Calculated properties

Formula	Space group	measured	Functional	Density [g/cm³]	Energy above competing phases [meV/atom]	Cohesive energy [eV/atom]
Ba2PBr	R-3m	density 4.33 g/cm³ (anti-α-NaFeO2 type)	r²SCAN+rVV10	4.35	-63	4.22